r2SCAN with HSE06 band edges run on Zn₈TeSe₇ (F4̄3m), selenium antisite on the zinc site, site 16e at 0.13 0.13 0.13 finished: emission bandwidth at 300 K for electron capture by a center of charge +1 = 0.38 eV